Compound, Space group, Theory, Lowest optical phonon at the zone centre (negative if imaginary) [cm⁻¹]
Ni6MoSi6, P6/mmm, MACE-MPA-0 (machine-learned potential), -53.82
Nb₂O₉Pb₃Zr, "P4/mmm, #123", SevenNet-l3i5 (machine-learned potential), -93.12